DFT results

Within r²SCAN, an O atom (bonded to 2 In and 2 Ga; 3.18 Å from the defect) at an O vacancy holding one H (charge +1; as H on metal; the missing O was bonded to 2 Ga and 1 Zn; nearest metals Ga at 1.8 Å, Ga at 1.9 Å, Zn at 2.2 Å, Ga at 2.9 Å and Zn at 3.4 Å) in amorphous In-Ga-Zn oxide (In:Ga:Zn = 1:3:2) (remark: such values missed their lab check; a learned potential made the glass) is found to have a ¹⁷O NMR quadrupolar coupling parameter C_Q of -3.43 MHz and an EFG asymmetry parameter η of 0.70.